Calculated properties

Q: What does r2SCAN with semicore states give for an O atom (bonded to 1 In and 3 Zn at 1.96 to 2.24 Å) in amorphous In-Zn-O with In:Zn = 1:5 (quenched structure 1, no defects) (remark: such values missed their lab check; a learned potential made the glass)?
A: The ¹⁷O quadrupolar coupling constant C_Q is -1.73 MHz.

Task: estimate the r2SCAN meta-GGA result for an O atom (bonded to 1 In, 1 Ga and 2 Zn; 3.23 Å from the defect) at interstitial H (charge -1; as a hydroxyl; nearest metals Ga at 2.4 Å, Ga at 2.5 Å, Zn at 2.8 Å, Ga at 2.9 Å and Ga at 3.1 Å) in amorphous InGaZnO4 (remark: such values missed their lab check; a learned potential made the glass; metals trap two of the electrons, and in HSE06 such forms are almost never as stable as charge +1).
Answer: ¹⁷O quadrupolar coupling constant C_Q 2.05 MHz and electric-field-gradient (EFG) asymmetry η 0.79

Task: estimate the HSE06 on r2SCAN geometries result for an O atom (bonded to 2 In and 2 Zn; 2.46 Å from the defect) (the higher in coupling of 2 such) at interstitial H (charge -1; as H on metal; nearest metals In at 1.8 Å, Zn at 1.8 Å, In at 2.8 Å, Zn at 2.8 Å and Zn at 3.0 Å) in amorphous In-Ga-Zn-O (In:Ga:Zn = 3:1:2) (remark: such values missed their lab check; a learned potential made the glass; usually not the lowest form at this charge; includes a lasting rearrangement of the glass).
Answer: ¹⁷O quadrupolar coupling constant C_Q 3.58 MHz

Q: What does HSE06 on r2SCAN geometries give for an O atom (bonded to 1 In and 2 Zn; to 2 In and 2 Zn without the defect; 2.61 Å from the defect) at an O vacancy holding one H (charge -1; as H on metal; the missing O was bonded to 4 In; nearest metals In at 1.7 Å, In at 2.2 Å, In at 2.3 Å, In at 2.6 Å and In at 3.7 Å) in amorphous In-Ga-Zn oxide (In:Ga:Zn = 5:1:6) (remark: such values missed their lab check; a learned potential made the glass; it may ionize in a larger cell; metals trap two of the electrons, and in HSE06 such forms are almost never as stable as charge +1)?
A: The ¹⁷O quadrupolar coupling constant C_Q is 4.88 MHz.